First-principles data

TaO(OH)₂-OTaO(OH)₂ cluster model of Ta₂O₅ at the second transition state of tantalum–oxygen bond scission by HF₂⁻ in aqueous medium, no further explicit waters, etchant at 1 mol/L, a path on which the metal first binds the new group; at this point: Ta-F forms and H transfer by B3LYP-D4/C-PCM → Ta–O_LG distance (LG: leaving group) 2.037 Å, magnitude of the imaginary vibrational frequency 83 1/cm, Ta-F distance (forming bond) 3.130 Å, ∠(forming bond, bond to LG) 78 degrees